Calculated properties

crystal, space group, case, method, calculated E_g [eV]
GeTiO4, "P21/c, monoclinic", on the lattice of GeSiO4, r2SCAN+D3(BJ)-ATM, 2.7